* Cu3PtPd4 (Pmma): DFT-r2SCAN reflectance at 450 nm 61 %, reflectance at 550 nm 65 %, reflectance at 633 nm 67 %, reflectance at 650 nm 68 %
* AgZnGa (I4mm): DFT-r2SCAN reflectance at 450 nm 72 %, reflectance at 550 nm 74 %, reflectance at 633 nm 74 %, reflectance at 650 nm 74 %
* NbCuSe2 (P6_3mc): DFT-r2SCAN reflectance at 450 nm 39 %, reflectance at 550 nm 40 %, reflectance at 633 nm 45 %, reflectance at 650 nm 45 %
* Mn3Fe5 (Cmmm): DFT-r2SCAN reflectance at 450 nm 53 %, reflectance at 550 nm 60 %, reflectance at 633 nm 59 %, reflectance at 650 nm 59 %
* Ag2Y2Sr (P4/mbm): DFT-r2SCAN reflectance at 450 nm 48 %, reflectance at 550 nm 58 %, reflectance at 633 nm 60 %, reflectance at 650 nm 62 %
* GaPt3Ca2Ge4 (P-4m2): DFT-r2SCAN reflectance at 450 nm 48 %, reflectance at 550 nm 49 %, reflectance at 633 nm 54 %, reflectance at 650 nm 56 %
* Mg2HfFeRh4 (P4/mmm): DFT-r2SCAN reflectance at 450 nm 55 %, reflectance at 550 nm 52 %, reflectance at 633 nm 54 %, reflectance at 650 nm 55 %
* Zn5Sr (P6/mmm): DFT-r2SCAN reflectance at 450 nm 67 %, reflectance at 550 nm 65 %, reflectance at 633 nm 61 %, reflectance at 650 nm 61 %
* ZnPd8La3 (R3m): DFT-r2SCAN reflectance at 450 nm 50 %, reflectance at 550 nm 50 %, reflectance at 633 nm 50 %, reflectance at 650 nm 51 %
* Ca3Zn2Al7 (R-3m): DFT-r2SCAN reflectance at 450 nm 64 %, reflectance at 550 nm 65 %, reflectance at 633 nm 65 %, reflectance at 650 nm 65 %
* Ga4Ni2La3 (C2/m): DFT-r2SCAN reflectance at 450 nm 51 %, reflectance at 550 nm 53 %, reflectance at 633 nm 55 %, reflectance at 650 nm 55 %
* Au3Pt (C2/m): DFT-r2SCAN reflectance at 450 nm 54 %, reflectance at 550 nm 58 %, reflectance at 633 nm 63 %, reflectance at 650 nm 64 %